{"formula": "ErPt", "sg": "Pnma", "xc": "r2SCAN", "remark": "metallic, and in good metals electrons carry most of the heat", "ratio of bulk to shear moduli (K/G)": 3.17, "longitudinal speed of sound [km/s]": 3.44, "transverse sound velocity [km/s]": 1.62, "average speed of sound [km/s]": 1.82, "characteristic Debye temperature Θ [K]": 196, "lower limit of lattice thermal conductivity [W/m-K]": 0.48}
{"formula": "orthorhombic Ni₃Nb₂S₈", "sg": "Pbam, orthorhombic", "xc": "r2SCAN", "ratio of bulk to shear moduli (K/G)": 1.19, "longitudinal speed of sound [km/s]": 4.30, "transverse sound velocity [km/s]": 2.71, "average speed of sound [km/s]": 2.98, "characteristic Debye temperature Θ [K]": 333, "lower limit of lattice thermal conductivity [W/m-K]": 0.76}
{"formula": "orthorhombic AlPdTm", "sg": "Pnma, orthorhombic", "xc": "r2SCAN", "remark": "metallic, and in good metals electrons carry most of the heat", "ratio of bulk to shear moduli (K/G)": 2.95, "longitudinal speed of sound [km/s]": 4.27, "transverse sound velocity [km/s]": 2.06, "average speed of sound [km/s]": 2.32, "characteristic Debye temperature Θ [K]": 258, "lower limit of lattice thermal conductivity [W/m-K]": 0.65}
{"formula": "tetragonal NiMg₃Sc₄", "sg": "P4/mmm, tetragonal", "xc": "r2SCAN", "remark": "metallic, and in good metals electrons carry most of the heat", "ratio of bulk to shear moduli (K/G)": 1.93, "longitudinal speed of sound [km/s]": 5.74, "transverse sound velocity [km/s]": 3.17, "average speed of sound [km/s]": 3.54, "characteristic Debye temperature Θ [K]": 379, "lower limit of lattice thermal conductivity [W/m-K]": 0.87}